| Crystal | Symmetry | System | Method | Remark | Result |
|---|---|---|---|---|---|
| ZnO | - | pair made of substitutional silver on the zinc site and hydrogen in an interstitial position, ground-state configuration in each charge state | r2SCAN meta-GGA | one charge would lose its carrier to a band; not checked against measurements | (+1/0) donor level above the valence band -0.03 eV; linear pressure coefficient of ε(+1/0) − E_VBM -6 meV/GPa; pressure coefficient of EC − ε(+1/0) 16 meV/GPa |
| AlN | - | pair made of substitutional boron on the aluminum site and substitutional yttrium on the aluminum site, ground-state configuration in each charge state | DD-r2SCAN | not checked against measurements | (+1/0) donor level above the valence band 1.44 eV; linear pressure coefficient of ε(+1/0) − E_VBM -16 meV/GPa; pressure coefficient of EC − ε(+1/0) 60 meV/GPa |
| monoclinic ZrO2 | P21/c | interstitial N, net spin 0 μB at charge +5 and 1 μB at charge +4, in a metastable form at charge +5 | HISS | one charge is never the lowest (negative U); an unsure charge correction; the host itself traps this carrier about as well; this method missed its lab check | (+5/+4) transition level above the valence band 0.72 eV; (+5/+4) transition level below the conduction band 5.41 eV |
| ordered In0.5Al0.5P | P-4m2 | silicon in an interstitial position | G0W0 from r2SCAN + r2SCAN relaxation energies | a lower state may be missing; not converged with the cell's size; not checked against measurements | (+2/0) transition level above the valence band 1.23 eV |
| tungstenite (WS2) | P63/mmc | substitutional chlorine on the sulfur site, μ_tot(q = +1) = 0 μB, μ_tot(q = 0) = 1 μB | HSE06 hybrid DFT | - | (+1/0) donor level above the valence band 1.09 eV; (+1/0) donor level below the conduction band 0.42 eV |
| baddeleyite-type HfO2 | - | pair made of substitutional lutetium on the hafnium site and substitutional tin on the hafnium site, ground-state configuration in each charge state | HSEsol | not checked against measurements | (+1/0) donor level above the valence band 0.24 eV; linear pressure coefficient of ε(+1/0) − E_VBM -3 meV/GPa; pressure coefficient of EC − ε(+1/0) 14 meV/GPa |
| ordered AlSb0.125As0.875 | F-43m | substitutional cobalt on the aluminum site, ordered alloy, 16e Wyckoff site, mixed As3Sb1 coordination shell, average bond length 2.49 Å | r2SCAN with HSE06 band edges | less sure for a partly filled d or f shell; this method missed its lab check | (0/-1) acceptor level above the valence band 0.76 eV; (0/-1) acceptor level below the conduction band 0.89 eV |
| orthorhombic Sb2Se3 | Pnma | substitutional rhodium on the antimony site, Wyckoff position 4c, coordinated by 5 Se at an average distance of 2.84 Å | HSE06 hybrid DFT | less sure for a partly filled d or f shell; a charge may not be stable | (-1/-4) transition level above the valence band 1.27 eV; (-1/-4) transition level below the conduction band 0.17 eV |